First-principles data

## Ba3Al3P5 [R-3c, no. 167], n-type conduction
HSE06 results
maximum PF/τ at 300 K: 6.4 ×10¹⁰ W/(m K² s)
maximum PF/τ at 600 K: 8.2 ×10¹⁰ W/(m K² s)
maximum PF/τ at 900 K: 9.2 ×10¹⁰ W/(m K² s)